Simulation summary

We ran r2SCAN+rVV10 on ZnMe2 adsorbed on bare monoclinic ZrO2(-111) (molecularly adsorbed at 0.75 per nm²) (remark: not checked against measurements) and found that its adsorption energy (negative if bound) is -1.22 eV.